First-principles data

| Compound | Symmetry | System | Method | Remark | Result |
|---|---|---|---|---|---|
| Ca2FeSbO6 | P21/m | +3% biaxial strain in the (100) plane | MACE-MPA-0 (machine-learned potential) | not the ground state | volume per atom 13 Å^3/atom |
| Br3Cs2Na | P-3m1, #164 | - | DFT (PBEsol) | - | static dielectric constant 7 |
| CoNbPb | F-43m, #216 | (110) biaxial strain, ε = +4.5% | DFT (PBEsol) | - | volume per atom 19 Å^3/atom |
| CaO6SrZr2 | Cmmm, #65 | - | DFT (PBE) | - | volume per atom 14 Å^3/atom |